Computed values

crystal  space group  system  theory  remark  result
rhombohedral Cu3Se2  R32  -  OFR2  -  electronic DOS in a window of about ±0.2 eV centered on the Fermi energy 0.890 states/eV per atom
tetragonal MnFeGe2  P4/mmm  under biaxial strain of -0.75% in the (100) plane  DFT (PBEsol)  -  magnetic moment 0.17 μB/atom
monoclinic Y4Ru4Ga  C2/m  constrained to the Y4Co4Ga lattice  hybrid DFT (HSE06)  doubtful: it relaxed to a cell whose proportions differ from the given one's by over 8%  calculated E_gap 0.00 eV
tetragonal CoGaAl  P4_2/mmc  under uniaxial strain of +3% in the [001] direction, other dimensions fixed  DFT (r2SCAN)  -  average nearest-neighbor distance 2.445 Å; smallest first-neighbour distance of cobalt 2.445 Å; largest Co–ligand distance in the first coordination shell 2.697 Å